First-principles data

tetragonal HfZrPt2Pd4 intermetallic (P4/mmm, No. 123) / r2SCAN / lattice constant a: 5.626 Å / lattice constant c: 4.037 Å / density: 14.11 g/cm³ / mean distance to the nearest neighbour: 2.807 Å
tetragonal strontium rhodium silver fluoride SrRhAg2F8 (I-4m2, No. 119), at 4 GPa / r2SCAN / lattice constant a: 5.421 Å / lattice constant c: 10.67 Å / density: 5.910 g/cm³ / mean distance to the nearest neighbour: 2.188 Å / shortest distance from Sr to its first shell of neighbours: 2.435 Å / longest distance from Sr to its first shell of neighbours: 2.435 Å
monoclinic WMo2S2Se4 (Cm, No. 8), -3.6% (001) biaxial strain / HSE06+D3 / lattice constant a: 15.37 Å / lattice constant b: 3.110 Å / lattice constant c: 7.546 Å / density: 7.553 g/cm³ / mean distance to the nearest neighbour: 2.435 Å / shortest distance from Se to its first shell of neighbours: 2.476 Å
Sc2Mn2CSi2 (C2/m), spins ferromagnetic / r2SCAN / lattice constant a: 10.23 Å / lattice constant b: 3.615 Å / lattice constant c: 6.598 Å / density: 4.503 g/cm³ / mean distance to the nearest neighbour: 2.129 Å / β of the conventional cell: 125.9 °